{"compound": "initially bare TiN(100), after replacing 5.6 N per nm² by 3 F each", "system": "removal of one surface atom as NF3(g), 0.71 nm² supercell", "method": "RPBE//r2SCAN+rVV10", "remark": "not checked against measurements; a rebuilt layer, which a real surface needn't reach; an upper bound", "removal energy (at the easiest site found, with any ligands taken from the surface) [eV]": 15.19}
{"compound": "LaNi2AsN", "space_group": "#63", "system": "geometry optimized at the r²SCAN level, axis convention a < c < b", "method": "PBEsol + Boltzmann transport with a constant mean free path", "remark": "the same calculation in r2SCAN missed its lab check", "apparent carrier density from the size of the mean Hall coefficient at 295 K [×10²² cm⁻³]": 7.09, "Hall mobility at 295 K per nm of mean free path [cm²/(V s)]": 0.596}
{"compound": "[VOCl(OH)2(H2O)]⁻ anion in water", "system": "trigonal bipyramidal, doublet", "method": "ωB97M-V/SMD//B3LYP-D4 with no outer waters", "Wiberg bond order from V to Cl": 0.50, "Wiberg bond order from V to oxo": 1.85, "Wiberg bond order from V to hydroxide": 0.64, "Wiberg bond order from V to water": 0.26}
{"compound": "alpha-Al2O3", "space_group": "R-3c", "system": "K on Al's site, charge -2, K relaxed off the site, no free-carrier scattering, 1e20 defects/cm³", "method": "r2SCAN + T-matrix and Boltzmann transport", "remark": "this method missed its lab check on dopants that give free carriers; the defect's scattering is probably a little low", "lattice thermal conductivity at 300 K (perpendicular to c) [W/(m K)]": 29.3, "lattice thermal conductivity at 300 K (along c) [W/(m K)]": 29.9}
{"compound": "L10 PtCd", "system": "single-crystalline, specularity parameter p = 0, average over crystal orientations", "method": "PBEsol + a Boltzmann size-effect model", "remark": "not checked against measurements; its bulk resistivity comes from a calculation that missed its lab check", "thin-film resistivity at 295 K (5 nm thick) [μΩ cm]": 13.0, "thin-film resistivity at 295 K (10 nm thick) [μΩ cm]": 8.78, "thin-film resistivity at 295 K (20 nm thick) [μΩ cm]": 6.36, "thin-film resistivity at 295 K (50 nm thick) [μΩ cm]": 4.74}
{"compound": "the reactant complex of the gas-phase addition RuOF4 + H2O → Ru(OH)2F4", "system": "singlet", "method": "ωB97X-V", "H-O distance (bond that the reaction breaks) [Å]": 0.97, "H-O Mayer bond order (bond that the reaction breaks)": 0.96, "Ru-O distance (bond that the reaction forms) [Å]": 2.34, "Ru-O Mayer bond order (bond that the reaction forms)": 0.36, "H-O distance (bond that the reaction forms) [Å]": 4.32, "H-O Mayer bond order (bond that the reaction forms)": 0.00}
{"compound": "antipolar orthorhombic (Pbca) Hf0.5Zr0.5O2 with Te on 6.25% of the cation sites", "system": "stress-free, one quasi-random Hf15Zr15Te2O64 cell", "method": "DFT (LDA)", "remark": "not checked against measurements", "computed band gap (counting any defect levels) [eV]": 3.05}
{"compound": "CHCO(a) → CHC(a) + O(a) on the Ru(10-15) facet", "method": "r2SCAN+rVV10//rev-vdW-DF2", "remark": "the same calculation in rev-vdW-DF2 missed its lab check", "activation barrier from the adsorbed reactant [eV]": 0.70}
{"compound": "methylated amorphous SiO2 (a model of SiOCH), with 2.8 Si-CH3 and 1.4 OH per nm²", "system": "1-octanethiol adsorbed, 2.90 nm² cell", "method": "HSE06-D3(BJ)//r2SCAN+rVV10", "remark": "not checked against measurements; one patch of a glass that a learned potential made; the slab may have a lower form", "molecular adsorption energy (negative if bound) [eV]": -1.01}
{"compound": "silicon", "system": "substitutional rhodium, μ_tot(q = +1) = 0 μB, μ_tot(q = 0) = 1 μB", "method": "DFT-HSE06", "remark": "such barriers missed their lab check, and real ones can be far lower", "Marcus capture barrier (electron capture at charge +1) [eV]": 0.22, "classical capture barrier from the configuration-coordinate curves (hole capture at charge 0) [eV]": 0.35, "Marcus capture barrier (hole capture at charge 0) [eV]": 0.23}
{"compound": "amorphous Ga-Zn oxide (Ga:Zn = 2:1)", "system": "Ga atom (bonded to 4 O at 1.83 to 1.86 Å), defect-free, quenched sample 1", "method": "DFT-r2SCAN", "remark": "such values missed their lab check; a learned potential made the glass", "quadrupole coupling C_Q of ⁷¹Ga [MHz]": -9.5, "field-gradient asymmetry η": 0.21}
{"compound": "gas-phase dissociative ionization e⁻ + GaMe2(SMe) → GaMe(SMe) + CH3⁺ + 2 e⁻", "method": "CCSD(T)//ωB97X-D3(BJ)", "remark": "not checked against measurements", "thermochemical threshold energy at 0 K [eV]": 13.03}
{"compound": "ML GeSe (structure type: SnS)", "system": "under +4% uniaxial strain along the armchair direction, zigzag lattice constant fixed, relaxed from a polar initial structure", "method": "r2SCAN+rVV10", "remark": "not checked against measurements", "shortest Ge-Se distance (Ge with 5 neighbors) [Å]": 2.53, "longest Ge-Se distance (Ge with 5 neighbors) [Å]": 3.61}
{"compound": "Sr-site-substituted SrTiO3 in the perovskite structure (3 Ca per 8 f.u.)", "system": "one quasi-random cell, stress-free, space group Pm", "method": "DD-PBE0 on r2SCAN+rVV10 geometries", "remark": "not checked against measurements", "computed band gap [eV]": 3.66}
{"compound": "Rh(111) (clean surface)", "system": "Cl atom (bonded to 3 Rh of the surface) of reacted SiMe3Cl (split into C2H6Si (on Rh), CH3 (on Rh) and Cl (on Rh)), surface concentration Γ = 1.01 nm⁻²", "method": "PBEsol ΔSCF on r2SCAN+rVV10 geometries", "remark": "not checked against measurements; other products may be lower", "core-level Cl 2p3/2 binding-energy shift (relative to Cl bonded to Si in gaseous SiMe3Cl, after adding the adsorbate-free surface's work function) [eV]": -1.35}
{"compound": "TaBr3* on Si-terminated TaSi2(10-12)", "method": "RPBE//rev-vdW-DF2", "remark": "the same calculation in rev-vdW-DF2 missed its lab check; the surface itself rearranges", "adsorption energy (negative if bound) [eV]": -3.17, "formation energy (against Ta(s), HBr(g) and H2(g)) [eV]": -3.42}